First-principles data

Formula; System; Theory; Remark; ΔE_des (gaseous product) [eV]
(101) surface of α-cristobalite SiO2 with 4.9 Q³ silanols per nm²; "reaction O-SiH2(NEt2)* + H2O → O-SiH(NEt2)(OH)* + H2 (co-reactant's ligand exchange; following O-H* + SiH2(NEt2)2 → O-SiH2(NEt2)* + HNEt2; the grafted Si is bonded to one O of the surface), 1.63 nm² cell"; rev-vdW-DF2//r2SCAN+rVV10; "not checked against measurements; includes a rearrangement after desorption"; -0.51